Calculated properties

MoOCl4 adsorbed on a full inhibitor layer of ethanol (bound by EtOH → C2H5O* + ½ H2; 5.9 per nm²) on bare Mo(110) (1.54 nm² cell, gas at 10 Pa) was studied in transition-state theory on r2SCAN+rVV10 (remark: not checked against measurements; the adsorbed precursor is ionized, so this holds only at about one per cell; with estimated vibrations), where its log10 θeq of the intact molecule at 400 °C, neglecting reactions equals 0.0.